PET-OMat-S (machine-learned potential) gives GaAlRu₈TaZr₅ [P2/m] a bulk modulus of 189 GPa.
EV93 gives an ultrathin sheet of SnGeSe₄ an electron affinity of 4.87 eV.
r²SCAN+D3(BJ) gives the (100) surface of KCaAs [P4/nmm] (7.6 Å film) an ionization energy of 3.58 eV.
LDA gives a (1 1 0)-oriented surface of Nb-Rh-Zn compound Nb₂Rh₃Zn [P4/mmm] (6.1 Å film) (remark: doubtful: it includes the strain energy of another functional's geometry) a surface energy of 2.70 J/m².
HISS predicts that the (101) surface of Y2ScCu3 [P4/mmm] (12.7 Å film) has a theoretical band gap of 0.00 eV.
revTPSS predicts that the zinc tin selenide Zn₂SnSe₄ [P4̄2m] has a volume of 24.9 Å³ per atom.
r²SCAN gives SrAs₂S₆ [P3̄1m] a theoretical band gap of 0.46 eV.
WC predicts that Na₈Rb₂Cs₂AsP₃ [Fmm2] (remark: doubtful: it includes the strain energy of another functional's geometry) has an energy of mixing from CsRbNa4As2 and CsRbNa4P2 in the Pmm2 structure of 0.190 meV/atom.
LDA predicts that the Mg-Au-In compound Mg₃Au₂In [P4/mmm] (remark: doubtful: it includes the strain energy of another functional's geometry) has a formation energy of -0.48 eV per atom.
r²SCAN gives Al₂Ti₆PN [C2/m] a formation energy of -0.86 eV per atom.
PBEsol predicts that the (10-11) surface of PdCu2Sn4 [R-3m] (11.0 Å film) has a work function of 4.30 eV.
HSE06 predicts that a (101̄0)-oriented surface of Sr-Al compound SrAl [P6₃/mmc] (3.9 Å film) (remark: doubtful) has a density of states within about 0.2 eV of the Fermi level of 0.829 states/eV per atom.